formula	symmetry	system	theory	result
6H-ZnS	P63mc	holes	r2SCAN+SOC	Seebeck coefficient α for a doping density of 1e+18/cm³ at 900 K 725 uV/K; Seebeck coefficient α for a doping density of 1e+19/cm³ at 900 K 527 uV/K; Seebeck coefficient α for a doping density of 1e+20/cm³ at 900 K 331 uV/K
SrSn(PO4)2	C2/c	-	r2SCAN meta-GGA	static relative permittivity 7.7